Simulation summary

r2SCAN run on ErScNi(0 1 2) surface (Pnma, orthorhombic), non-spin-polarized finished: specific surface energy = 1.39 J m⁻²
r²SCAN+rVV10 run on LiGdHg5Cd5Te6Se6 (P1, triclinic) finished: B0 = 42 GPa